Within PBEsol ΔSCF on r2SCAN+rVV10 geometries, a surface Co atom (bonded to 9 Co, and to Ga of the adsorbate; level with the adsorbate-free surface's top heavy atom; one of 3 alike) beside reacted GaCl3 (split into ClGa (on Co) and 2 × Cl (on Co)) on Co(0001) (clean surface) (θ = 1.19 nm⁻²) (remark: its lab check passed, but had no case like this; other products may be lower; about the mean of a spin-split line) is found to have a cobalt 2p3/2 core-electron binding energy shift (ΔCEBE) from the same level in the substrate of -0.17 eV.
Within RPBE ΔSCF on r2SCAN+rVV10 geometries, a Co atom (in C3CoNO4; bonded to N, 2 C and O, and to Ir of the surface) of reacted Co(CO)3(NO) (split into C2CoNO3 (on Ir) and CO (on Ir and O)) on Ir(111) surface with a 1/4 ML (2×2) oxygen overlayer in fcc hollow sites (θ = 0.98 nm⁻²) (remark: not checked against measurements; other products may be lower; less sure for a transition metal in a compound) is found to have a work-function-corrected Co 2p3/2 binding-energy shift (φ of the adsorbate-free surface added) relative to Co coordinated by N and 3 C in the free Co(CO)$_{3}$(NO) molecule of -3.17 eV.